compound  space group  functional  remark  mixing energy relative to SrGeO2 and SrPbO2 in the Pmmn structure [meV atom⁻¹]
PbSr2GeO4  Pmm2, #25  DFT (LDA)  doubtful: it includes the strain energy of another functional's geometry  0.365